## YBi3S6 [R-3, #148], (11-20) surface
r2SCAN+rVV10 results
VBM depth below vacuum: 5.57 eV